Computed values

1. Sc2Mg3Cu4 (space group P-3m1): r2SCAN meta-GGA mean atomic volume 17 A^3/atom
2. BaAg4Si2 (space group Cmmm): r2SCAN meta-GGA mean atomic volume 21 A^3/atom
3. Sr2CdRhO6 (space group P21/c): r2SCAN meta-GGA mean atomic volume 13 A^3/atom
4. BiSF (space group P63/mmc): r2SCAN meta-GGA mean atomic volume 22 A^3/atom
5. CsTc3Se4Br2 (space group P21/c): r2SCAN+rVV10 mean atomic volume 27 A^3/atom
6. Sc3CuN (space group Imma): r2SCAN meta-GGA mean atomic volume 16 A^3/atom
7. C17H12Cl4N2O4 (space group P-1): r2SCAN+rVV10 mean atomic volume 12 A^3/atom
8. Co3Ir (space group Pmmn): r2SCAN meta-GGA mean atomic volume 12 A^3/atom